We ran PBEsol molecular dynamics on one impact of a neutral 25 eV Ar atom on β-Si3N4(0001) with 6.0 F and 6.0 NH per nm² (incident along the normal, on a line that passes 0.15 Å from H 0.7 Å above the top and 0.52 Å from N 0.2 Å below the top, slab at 0 K) (remark: not checked against measurements; one trajectory, not a mean) and found that its final kinetic energy of the scattered Ar atom is 2.18 eV and its E$_{out}$/E$_{in}$ for reflected Ar is 8.7 %.